When an O atom (bonded to 1 Ga and 2 Zn; 2.36 Å from the defect) at interstitial H (charge +1; as a hydroxyl; nearest metals Zn at 2.6 Å, In at 2.6 Å, In at 2.7 Å, Zn at 2.9 Å and Zn at 3.1 Å) in amorphous InGaZnO4 of low density (5.24 g/cm³) is calculated with LAK on r2SCAN geometries (remark: such values missed their lab check; a learned potential made the glass), the C_Q (e²qQ/h) of ¹⁷O is 4.62 MHz.